compound & case & method & remark & result \\
\hline
zinc blende Al0.67Sc0.33N with La on 12.5% of the cation sites & stress-free, one quasi-random Al26Sc16La6N48 cell & r2SCAN+rVV10 & - & cell volume normalized per cation site 25.47 Å3 \\
Ru(0001) with a quarter monolayer of atomic oxygen adsorbed at hcp hollows in a (2×2) arrangement & C atom (bonded to 2 H and 2 C; one of 2 alike) of intact adsorbed BuSH, coverage 0.99 per nm² & r2SCAN ΔSCF on r2SCAN+rVV10 geometries & not checked against measurements; the hole is probably overscreened in this small cell & core-level C 1s binding-energy shift (relative to C bonded to 2 H and 2 C in gaseous BuSH, 1.52 and 1.53 Å from its heavy neighbours, after adding the adsorbate-free surface's work function) -0.71 eV; final-state (screening) part of the C 1s shift (relative to C bonded to 2 H and 2 C in gaseous BuSH, 1.52 and 1.53 Å from its heavy neighbours, after adding the adsorbate-free surface's work function) -1.66 eV \\
gas-phase dissociative ionization e⁻ + RuMeCl2 → RuMeCl + Cl⁺ + 2 e⁻ & - & B2GP-PLYP-D3(BJ)//ωB97X-D3(BJ) & not checked against measurements; a ground state's spin is unsure & reaction threshold energy from thermochemistry at 0 K 16.53 eV \\
hydroxylated monoclinic ZrO2(-111), with 4.5 bridging OH per nm² & reaction O-H* + MoO2Cl2 → O-MoO2Cl* + HCl at a full inhibitor layer of acetylacetone (enol) (bound by Hacac + OH* → C5H7O2* + H2O; 3.0 per nm²), less one molecule per cell,, 1.33 nm² cell & r2SCAN+rVV10 & not checked against measurements; from a constrained structure, not a true saddle; the reference layer relaxed to a lower form & transition-state energy relative to the separated reactants -1.66 eV; shift of the transition-state energy by the inhibitor, inhibited less uninhibited surface, each at its best site 0.51 eV \\